DFT results

A radium dopant on a rubidium site (RaRb) (5-fold site) in monoclinic RbSO2H (C2/m, monoclinic) (1 in 8) was studied in HSE06 (remark: doubtful: the result may have an error that comes from the set-up or the analysis), where its average distance from the dopant site to its 5 nearest neighbors equals 2.944 angstrom. Within r²SCAN, Cu substituting for Mn (5-fold site) in Mn3N2 (P4/mmm) (1 in 24) (remark: doubtful: a label or description may not fit the structure that was computed) is found to have an average distance from the dopant site to its 5 nearest neighbors of 2.296 angstrom.